Computed values

When a C atom (in CH3; bonded to 3 H, and to In of the surface) of the adsorbed product of the step AlMe3 → AlMe2* + Me* on clean InP(110) slab (adsorbed at an areal density of 0.68/nm²) is calculated with HSE06 ΔSCF on r2SCAN+rVV10 geometries (remark: not checked against measurements; the product may have lower forms), the chemical shift of the carbon 1s binding energy relative to carbon bound to 3 H and Al in vapour-phase trimethylaluminium is -1.65 eV.
We ran HSE06 ΔSCF on r2SCAN+rVV10 geometries on a C atom (bonded to N and Al of the surface) of reacted CF2 (split into C (on Al and N) and 2 × F (on Al)) on AlN(0001), with three F for every four top Al atoms (coverage 1.00 per nm²) (remark: not checked against measurements; the slab has an unscreened polarization field; other products may be lower; less sure, as electrons probably drifted into a level that the hole pulls down) and found that its shift in C 1s core ionisation energy relative to carbon attached to 2 F in CF2 gas is -5.32 eV.
When a C atom (bonded to 2 C and Si) of intact adsorbed SiPh(OMe)3 on bare Cu(111) (coverage 0.67 per nm²) is calculated with r2SCAN ΔSCF on r2SCAN+rVV10 geometries (remark: not checked against measurements), the core-level C 1s binding-energy shift (relative to C bonded to 2 C and Si in gaseous SiPh(OMe)3, after adding the adsorbate-free surface's work function) is -0.57 eV, the initial-state part of the C 1s shift (relative to C bonded to 2 C and Si in gaseous SiPh(OMe)3, after adding the adsorbate-free surface's work function) is 1.96 eV and the final-state (screening) part of the C 1s shift (relative to C bonded to 2 C and Si in gaseous SiPh(OMe)3, after adding the adsorbate-free surface's work function) is -2.53 eV.
We ran r2SCAN ΔSCF on r2SCAN+rVV10 geometries on a C atom (bonded to 3 H, and to 2 Mo of the surface) of intact adsorbed AlHMe2 on bare Mo(110) (coverage 0.89 per nm²) (remark: not checked against measurements; partly dissociated, with a bond stretched by over 18%; at best metastable, as a reacted form is lower) and found that its core-level C 1s binding-energy shift (relative to C bonded to 3 H and Al in gaseous AlHMe2, after adding the adsorbate-free surface's work function) is -0.96 eV, its initial-state part of the C 1s shift (relative to C bonded to 3 H and Al in gaseous AlHMe2, after adding the adsorbate-free surface's work function) is 2.24 eV and its final-state (screening) part of the C 1s shift (relative to C bonded to 3 H and Al in gaseous AlHMe2, after adding the adsorbate-free surface's work function) is -3.20 eV.
We ran r2SCAN ΔSCF on r2SCAN+rVV10 geometries on a C atom (bonded to 3 H and N; one of 4 alike) of intact adsorbed SiH2(NMe2)2 on pristine α-Al2O3(0001) (adsorbed at an areal density of 0.73/nm²) (remark: not checked against measurements; partly dissociated, with a bond stretched by over 18%; a bond of the surface opens) and found that its core-level C 1s binding-energy shift (relative to C bonded to 3 H and N in gaseous SiH2(NMe2)2) is -0.52 eV, its initial-state part of the C 1s shift (relative to C bonded to 3 H and N in gaseous SiH2(NMe2)2) is 0.33 eV and its final-state (screening) part of the C 1s shift (relative to C bonded to 3 H and N in gaseous SiH2(NMe2)2) is -0.85 eV.
When a C atom (in C2H6N; bonded to 3 H and N; one of 2 alike) of reacted Sn(NMe2)4 (split into C6H18FN3Sn (with F from the slab, with no bond to the surface) and C2H6N (on Si)) on Si(100)-(2×1), with one F on each dimer atom (coverage 0.85 per nm²) is calculated with PBEsol ΔSCF on r2SCAN+rVV10 geometries (remark: not checked against measurements; other products may be lower), the XPS chemical shift of C 1s relative to carbon bonded to 3 H and N in gaseous tetrakis(dimethylamino)tin is 0.12 eV.
We ran HSE06 ΔSCF on r2SCAN+rVV10 geometries on a C atom (in C4H12NSi; bonded to 3 H and N; one of 2 alike) of reacted SiMe2(NMe2)2 (split into C4H12NSi (on Ge and Si) and C2H6N (on Si)) on bare Si0.5Ge0.5(100), with buckled dimers (p(2×2)) (coverage 0.82 per nm²) (remark: not checked against measurements; one random arrangement of the alloy; other products may be lower) and found that its ΔBE(C 1s) relative to C bonded to 3 H and 1 N in Me2Si(NMe2)2(g) is -0.10 eV.
When a C atom (in C2H5Zn; bonded to 3 H and C) of the adsorbed product of the step ZnEt2 → ZnEt* + Et* on clean TiN(100) slab (adsorbed at an areal density of 0.86/nm²) is calculated with RPBE ΔSCF on r2SCAN+rVV10 geometries (remark: not checked against measurements; the product may have lower forms), the C 1s CLS (reference: C bonded to 3 H and C in gas-phase Et2Zn, work function φ of the adsorbate-free surface added) is -2.32 eV.
When an added C atom (bonded to 4 C at 1.61 to 1.69 Å; 5.8 Å into the 4H-SiC from the interface at the Si face (0001) of 4H-SiC) at C on Si's site (charge 0; 5.8 Å into the 4H-SiC from the interface at the Si face (0001) of 4H-SiC) in a stack of SiO2 on the basal planes of 4H-SiC is calculated with HSE06 ΔSCF (remark: atoms' shifts narrowly missed their lab check; one small model of the interface), the C 1s core-level shift relative to the mean binding energy inside defect-free 4H-SiC is 3.32 eV.
We ran PBEsol ΔSCF on r2SCAN+rVV10 geometries on a C atom (in C6H7; bonded to 3 H and C) of reacted Pt(MeCp)Me3 (split into C3H9Pt (on Al) and C6H7 (on Al)) on bare Al(111) surface (adsorbed at an areal density of 0.91/nm²) (remark: not checked against measurements; other products may be lower; the hole is probably overscreened in this small cell; a charge-transfer final state, so the main line may lie higher) and found that its core-level C 1s binding-energy shift (relative to C bonded to 3 H and C in gaseous Pt(MeCp)Me3, after adding the adsorbate-free surface's work function) is -1.18 eV.
When a C atom (in a molecule with no bond to the surface; bonded to 3 H and C; 0.5 Å below the adsorbate-free surface's top heavy atom) of intact adsorbed Hf(MeCp)2Me(OMe) on low-cristobalite SiO2 (101) facet carrying trimethylsilyloxy groups at 2.4/nm² and OH at 2.4/nm² (adsorbed at an areal density of 0.61/nm²) is calculated with HSE06 ΔSCF on r2SCAN+rVV10 geometries (remark: not checked against measurements; one of several forms of this termination), the core-level C 1s binding-energy shift (relative to C bonded to 3 H and C in gaseous Hf(MeCp)2Me(OMe), 1.50 Å from its heavy neighbour) is -1.43 eV.
We ran RPBE ΔSCF on r2SCAN+rVV10 geometries on a C atom (in C2H5; bonded to 2 H and C, and to 3 Ta of the surface) of reacted EtSH (split into C2H5 (on Ta), S (on Ta) and H (on Ta)) on bare θ-TaN(0001), ending in Ta (adsorbed at an areal density of 1.12/nm²) (remark: not checked against measurements; the surface is metastable, as it has a lower form; other products may be lower) and found that its core-level C 1s binding-energy shift (relative to C bonded to 2 H, C and S in gaseous EtSH, after adding the adsorbate-free surface's work function) is -1.76 eV.
We ran PBEsol ΔSCF on r2SCAN+rVV10 geometries on a C atom (in CH3; bonded to 3 H, and to 2 Rh of the surface) of the adsorbed product of the step OMe* → O* + CH3* (earlier: OMe is adsorbed alone) on bare Rh(111) (coverage 1.01 per nm²) (remark: not checked against measurements; the product may have lower forms) and found that its core-level C 1s binding-energy shift (relative to C bonded to 3 H and O in gaseous MeOH, after adding the adsorbate-free surface's work function) is -3.63 eV.
We ran RPBE ΔSCF on r2SCAN+rVV10 geometries on a C atom (in CH3; bonded to 3 H, and to 3 W of the surface) of the adsorbed product of the step NMe2* → NMe* + CH3* (earlier: NMe2 is adsorbed alone) on bare W(110) surface (adsorbed at an areal density of 0.88/nm²) (remark: not checked against measurements; the product may have lower forms) and found that its core-level C 1s binding-energy shift (relative to C bonded to 3 H and N in gaseous HNMe2, after adding the adsorbate-free surface's work function) is -2.14 eV.
When a C atom (in C5H7O2; bonded to O and 2 C, and to N of the surface; one of 2 alike) of reacted acetylacetone (enol) (split into C5H7O2 (on N and Si) and H (on N)) on bare (0001) β-Si3N4 (adsorbed at an areal density of 0.67/nm²) is calculated with PBEsol ΔSCF on r2SCAN+rVV10 geometries (remark: not checked against measurements; the surface is metastable, as it has a lower form; other products may be lower), the ΔBE of C 1s with respect to C bonded to O and 2 C in isolated acetylacetone (C-O 1.25 Å, C-C 1.43 to 1.50 Å) is 0.34 eV.
We ran PBEsol ΔSCF on r2SCAN+rVV10 geometries on a C atom (bonded to H, 2 C and Mg; one of 5 alike) of adsorbed MgCp2 (with a ligand detached from its metal) on pristine NiSi(010) in the Pnma setting with b as the smallest lattice parameter (adsorbed at an areal density of 0.89/nm²) (remark: not checked against measurements; the thin slab distorts; the surface is metastable, as it has a lower form; partly dissociated, with a bond stretched by over 18%; at best metastable, as a reacted form is lower; a charge-transfer final state, so the main line may lie higher) and found that its core-level C 1s binding-energy shift (relative to C bonded to H, 2 C and Mg in gaseous MgCp2, after adding the adsorbate-free surface's work function) is -0.93 eV.
We ran PBEsol ΔSCF on r2SCAN+rVV10 geometries on a C atom (in C8H10O2Ru; bonded to 3 C and Ru; one of 2 alike) of the adsorbed product of the step Ru(dmbd)(CO)3 → Ru(dmbd)(CO)2* + CO (dmbd = 2,3-dimethylbutadiene) on HfO2(-111) (monoclinic, hydroxylated, 2.3 terminal OH nm⁻² + 2.3 bridging OH nm⁻²) (adsorbed at an areal density of 0.76/nm²) (remark: not checked against measurements; the product may have lower forms) and found that its core-level C 1s binding-energy shift (relative to C bonded to 3 C and Ru in gaseous Ru(dmbd)(CO)3) is -1.13 eV.
When a C atom (bonded to 2 C and N) of intact adsorbed aniline on bare Cu2O(111) (coverage 0.81 per nm²) is calculated with r2SCAN ΔSCF on r2SCAN+rVV10 geometries (remark: not checked against measurements; another termination may be more stable; the surface is metastable, as it has a lower form; includes a rearrangement of the slab; less sure, as electrons probably drifted into a level that the hole pulls down), the C 1s binding energy shift vs. C bound to N and 2 C in gaseous aniline is -0.21 eV and the final-state (screening) part of the C 1s shift (relative to C bonded to N and 2 C in gaseous aniline) is -1.78 eV.
When a C atom (bonded to 3 H and N; C-N 1.44 Å) of intact adsorbed Al(NMe2)3 on bare CoSi2(111), ending in a Si-Co-Si trilayer (coverage 0.91 per nm²) is calculated with RPBE ΔSCF on r2SCAN+rVV10 geometries (remark: not checked against measurements; the hole is probably overscreened in this small cell), the core-level C 1s binding-energy shift (relative to C bonded to 3 H and N in gaseous Al(NMe2)3, after adding the adsorbate-free surface's work function) is -0.72 eV.
When a C atom (bonded to 3 H and C; one of 2 alike) of intact adsorbed AlMe2(OiPr) on bare (101) surface of anatase TiO2 (adsorbed at an areal density of 0.86/nm²) is calculated with PBEsol ΔSCF on r2SCAN+rVV10 geometries (remark: not checked against measurements), the C 1s core-level shift (CLS) referenced to the C atom with 3 H and one C as neighbors in an isolated AlMe2(OiPr) molecule is -0.59 eV.
When a C atom (bonded to 3 H and Ga, and to Co of the surface) of intact adsorbed GaMe3 on bare Co(0001) (coverage 1.19 per nm²) is calculated with r2SCAN ΔSCF on r2SCAN+rVV10 geometries (remark: not checked against measurements; at best metastable, as a reacted form is lower), the work-function-corrected C 1s BE shift (adsorbate-free surface Φ added) relative to C coordinated to 3 H and one Ga in trimethylgallium (TMG) vapor is -1.59 eV, the initial-state part of the C 1s shift (relative to C bonded to 3 H and Ga in gaseous GaMe3, after adding the adsorbate-free surface's work function) is 1.33 eV and the final-state (screening) part of the C 1s shift (relative to C bonded to 3 H and Ga in gaseous GaMe3, after adding the adsorbate-free surface's work function) is -2.92 eV.
When a C atom (in C2H5Zn; bonded to 2 H, C and Zn) of the adsorbed product of the step O-H* + ZnEt2 → O-ZnEt* + C2H6 on rutile SnO2(110) bearing terminal and bridging OH at 4.7 and 4.7 nm⁻² respectively (adsorbed at an areal density of 0.78/nm²) is calculated with HSE06 ΔSCF on r2SCAN+rVV10 geometries (remark: not checked against measurements; the product may have lower forms), the ΔBE(C 1s) relative to C bonded to 2 H, C and Zn in gaseous ZnEt2 is -0.70 eV.
We ran RPBE ΔSCF on r2SCAN+rVV10 geometries on a C atom (bonded to 2 F and 2 C; one of 4 alike) of intact adsorbed octafluorocyclobutane on bare, unpassivated (001) surface of the C54 polymorph of TiSi2 (adsorbed at an areal density of 0.64/nm²) (remark: not checked against measurements; the thin slab distorts; the surface is metastable, as it has a lower form; at best metastable, as a reacted form is lower) and found that its core-level C 1s binding-energy shift (relative to C bonded to 2 F and 2 C in gaseous C4F8, after adding the adsorbate-free surface's work function) is -2.54 eV.
We ran HSE06 ΔSCF on r2SCAN geometries on the (Ge_{Si} + V_{C}) complex in 4H-SiC (P6_3mc) (4H polytype, charge -2, on the C site with 4 Si at 1.89 Å and the Si site with 4 C at 1.89 to 1.90 Å, atom: C with 3 Si at 1.86 to 1.88 Å and 1 Ge at 2.04 Å, 2.0 Å from the defect) (remark: such values missed their lab check) and found that its C 1s core-level shift relative to the same site in the perfect crystal is -0.78 eV and its ΔE_B(C 1s) relative to the perfect-crystal C site average is -0.75 eV.
When a C atom (in C3H7O; bonded to H, O and 2 C) of reacted iPrOH (split into C3H7O (on Ga) and H (on N)) on clean GaN(10-10) slab (adsorbed at an areal density of 1.01/nm²) is calculated with PBEsol ΔSCF on r2SCAN+rVV10 geometries (remark: not checked against measurements; other products may be lower), the core-level C 1s binding-energy shift relative to C bonded to H, O and 2 C in gaseous iPrOH is -1.70 eV.
We ran r2SCAN ΔSCF on r2SCAN+rVV10 geometries on a C atom (in CH3; bonded to 3 H, and to Ge of the surface) of the adsorbed product of the step AlMe3 → AlMe2* + Me* on bare Ge(100), with buckled dimers (p(2×2)) (coverage 0.78 per nm²) (remark: not checked against measurements; the product may have lower forms) and found that its chemical shift of the carbon 1s binding energy relative to carbon bound to 3 H and Al in vapour-phase trimethylaluminium is -0.87 eV, its initial-state C 1s binding-energy shift vs. C bound to 3 H and Al in gas-phase trimethylaluminum is 1.39 eV and its ΔE_FS for C 1s relative to C bonded to 3 H and Al in gaseous AlMe3 is -2.26 eV.
When a C atom (in C4H10AlO; bonded to H, O and 2 C) of the adsorbed product of the step AlMe2(OiPr) → AlMe(OiPr)* + Me* on bare (10-10) facet of hexagonal wurtzite ZnO (adsorbed at an areal density of 0.75/nm²) is calculated with PBEsol ΔSCF on r2SCAN+rVV10 geometries (remark: not checked against measurements; the product may have lower forms), the C 1s core-level shift (CLS) referenced to the C atom with H, O and 2 C neighbors in gas-phase Al(CH3)2(OiPr) is -0.32 eV.
When a C atom (in a molecule with no bond to the surface; bonded to H and 2 C; one of 5 alike) of intact adsorbed PhSH on Ru(0001) slab with H adatoms in threefold fcc sites at full monolayer coverage (adsorbed at an areal density of 0.99/nm²) is calculated with PBEsol ΔSCF on r2SCAN+rVV10 geometries (remark: not checked against measurements; a charge-transfer final state, so the main line may lie higher), the core-level C 1s binding-energy shift (relative to C bonded to H and 2 C in gaseous PhSH, a mean over 5 such atoms, after adding the adsorbate-free surface's work function) is -1.04 eV.
We ran r2SCAN ΔSCF on N on C's site next to Sn on C's site in C (Fd-3m) (charge +1, atom: C with 1 N at 1.51 Å and 3 C at 1.51 to 1.57 Å, 1.5 Å from the defect) (remark: such values missed their lab check; one k-point can split like atoms by about 0.3 eV) and found that its ΔE_B(C 1s) relative to the perfect crystal is 2.23 eV, its C 1s BE shift due to initial-state effects, relative to the perfect lattice is 2.28 eV and its screening contribution to the C 1s binding-energy shift with respect to the pristine crystal is -0.05 eV.
When a C atom (in CHO2; bonded to H and 2 O) of reacted HCOOH (split into CHO2 (on In) and H (on O)) on clean bixbyite In2O3(111) surface (adsorbed at an areal density of 0.56/nm²) is calculated with r2SCAN ΔSCF on r2SCAN+rVV10 geometries (remark: not checked against measurements; other products may be lower; less sure, as electrons probably drifted into a level that the hole pulls down), the C 1s core-level shift relative to C bonded to H and 2 O in gas-phase HCOOH is -1.82 eV and the final-state component of the C 1s core-level shift (CLS) vs. C bonded to H and 2 O in gas-phase HCOOH is -2.09 eV.
We ran PBEsol ΔSCF on r2SCAN+rVV10 geometries on a C atom (bonded to H and 2 C; one of 5 alike) of intact adsorbed aniline on clean In0.5Ga0.5As(110) slab (adsorbed at an areal density of 0.69/nm²) (remark: not checked against measurements; the alloy is an ordered stand-in) and found that its carbon 1s core-level binding-energy shift relative to C bonded to H and 2 C in gaseous aniline, a mean over 5 such atoms is -0.29 eV.
We ran RPBE ΔSCF on r2SCAN+rVV10 geometries on a C atom (in C6H14NSi; bonded to 3 H and C; one of 4 alike) of reacted SiH3(NiPr2) (split into C6H14NSi (on Ta) and 3 × H (on Ta)) on bare Ta(110) surface (adsorbed at an areal density of 0.81/nm²) (remark: not checked against measurements; other products may be lower; the hole is probably overscreened in this small cell; a charge-transfer final state, so the main line may lie higher) and found that its E_B(C 1s) + Φ(adsorbate-free surface) − E_B(C 1s, C bonded to 3 H and C in SiH3(NiPr2) gas) is -0.87 eV.